Simulation summary

[r2SCAN] calcium bismuth scandium oxide (Ca₂BiScO₆) (space group P2₁/c): pressure coefficient of the highest-frequency mode = 5.5 cm-1/GPa, mode Grüneisen parameter of the highest-frequency phonon = 1.18, γ_min for phonon modes with ω ≥ 50 cm-1 = 0.5, bulk modulus (K) = 145 GPa
[r2SCAN+U] Ta2MoO6 (space group P-31m) (remark: In frozen waves, with the same functional and other k-points, the mode nearest to the one at 556 cm⁻¹ lies at 501, so that frequency is doubtful): pressure coefficient of the highest-frequency mode = 5.6 cm-1/GPa, mode Grüneisen parameter of the highest-frequency phonon = 1.43, γ_min for phonon modes with ω ≥ 50 cm-1 = -0.06, bulk modulus (K) = 182 GPa